BiAsSe3, neutral As on the Se site (next to 3 As and 3 Bi) in a sheet, 45-atom supercell, elemental reference states by r²SCAN (remark: doubtful: it includes the strain energy of another functional's geometry) => formation energy 1.29 eV
Y6AlSb2 (#189), neutral C interstitial, 27-atom supercell, elemental reference states by r²SCAN => formation energy -0.87 eV